First-principles data

MnFe2In3 in Cmmm by HSE06 => cell volume per atom 18.1 Å^3/atom